Calculated properties

unsupported 6-cation-layer ZrO2 (001) slab cleaved from the monoclinic P21/c phase, 27 Å² surface cell, 3 H2O added to each of the top and bottom faces by one-shot HSE06 on r2SCAN+rVV10 orbitals and geometries (remark: not checked against measurements; sensitive to the arrangement of H; the k-mesh can miss a band edge) → E_vac − E_VBM averaged over both surfaces 6.96 eV, electron affinity χ (two-surface average) 1.44 eV